DFT results

- 1,3-dimethylimidazol-2-ylidene adsorbed on α-cristobalite SiO2(101) with 4.9 single silanols per nm², coverage 0.61 per nm², reacted: C5H9N2 (with H from the surface, unbound): r2SCAN+rVV10 shortest bond length between an C atom of the adsorbate and an H atom of the surface 1.09 Å
- CH2 adsorbed on Ru(0001), with a full layer of H in fcc hollows, coverage 0.99 per nm², intact: rev-vdW-DF2 (remark: a bond of the surface opens) shortest bond length between an C atom of the adsorbate and an H atom of the surface 1.11 Å